DFT results

fluorine-terminated m-HfO₂(-111) with a F surface density of 18.3 nm⁻², reaction Hf(SCH3)3* + F* + CH3SH(g) → Hf(SCH3)4* + HF(g) at a top Hf atom (originally bonded to 6 F; already out on the surface, 6.3 Å from its lattice site), rebuilt surface, 1.31 nm² simulation cell; RPBE//r2SCAN+rVV10 (remark: not checked against measurements; includes a rearrangement of the surface; the surface has many rebuilt forms, and lower ones may exist; the surface is metastable, as it has a lower form); reaction energy of the ligand's uptake 1.09 eV
HfF₄(100) with a single HfF₄ unit added, reaction HfI3* + F* + SiI4(g) → HfI4* + SiFI3(g) at the added Hf atom (originally bonded to 6 F), 1.52 nm² supercell; ωB97M-V//r2SCAN+rVV10 (remark: not checked against measurements); reaction energy of the ligand's uptake 0.27 eV